Task: estimate the PBEsol ΔSCF on r2SCAN+rVV10 geometries result for a surface Ti atom (bonded to 5 N, and to Ru of the adsorbate; 0.1 Å above the adsorbate-free surface's top heavy atom) beside the adsorbed product of the step Ru(dmbd)(CO)3 → Ru(dmbd)(CO)2* + CO* (dmbd = 2,3-dimethylbutadiene) on clean TiN(100) surface (areal coverage of 0.86 per square nanometer) (remark: its lab check passed, but had no case like this; its calibration, in a metal, may not carry over; the product may have lower forms).
Answer: titanium 2p3/2 electron binding energy below the Fermi level after calibration against a single experimental peak 455.07 eV

Task: estimate the r2SCAN + harmonic transition-state theory result for H migration by the interstitial mechanism in Zr (space group P63/mmc) (no tunneling, in the fastest direction, nearly isotropic, under 1 bar of H2, as if the solution stayed dilute and no compound formed) (remark: this method missed its lab check on activation energies; beyond the dilute limit, so only a formal value).
Answer: base-10 logarithm of the permeability in atoms per meter per second at 100 °C 20.1, base-10 logarithm of the permeability in atoms per meter per second at 400 °C 19.8 and base-10 logarithm of the permeability in atoms per meter per second at 800 °C 19.7